First-principles data

- 4-atom Mn cluster on the Pt(111) surface, most stable isomer not lying flat on the surface: r2SCAN+rVV10 shortest Mn-Mn distance within the cluster 2.67 Å, shortest distance to a surface Pt atom 2.48 Å, net Bader charge on the cluster 2.19 e, net Hirshfeld spin moment on the cluster 9.6 μB, adhesion energy against the free cluster frozen in this shape (positive if bound) 10.62 eV